DFT results

r2SCAN meta-GGA gives Cr8Co6PdPt (P2/m) an average nearest-neighbor distance at the 14-coordinate Cr site of 2.688 Å. PET-OMat-S (machine-learned potential) gives IrNi2Cu2Al5 (P4mm) a K_0 of 151 GPa.